Simulation summary

compound; space group; case; method; remark; lowest principal elastic dipole moment at charge +1 and EF = Ev (positive sign: defect expands the lattice) [eV]; P2 (principal elastic dipole components ordered P1 ≤ P2 ≤ P3, positive = expansive), q = +1, EF = E_VBM [eV]; P_max(q = +1, EF = E_VBM), largest eigenvalue of the elastic dipole tensor (positive = expansion) [eV]
4H-SiC; P63mc; P on C's site next to a vacancy of C, in its lowest form at each charge; HSE06; not checked against measurements; 3.9; 4.8; 30.2
Si (elemental silicon); -; B-vacancy complex, lowest-energy configuration for each charge state; HSE06; -; -14.9; -14.9; -0.8